formula & symmetry & case & functional & result \\
\hline
GaAlAs₂ & Pmc2₁, No. 26 & - & GGA-PBEsol & heat of formation -0.4 eV/atom \\
TiPdSi₂(010) surface & Pmc2₁, No. 26 & slab thickness = 14.3 Å & GGA-PBEsol & surface energy 1.6 J/m² \\